Computed values

At the AM05 level, SrCaAl4O8 in Pm shows an energy of mixing from CaAl2O4 and SrAl2O4 in the P21/m structure of 7.362 meV/atom.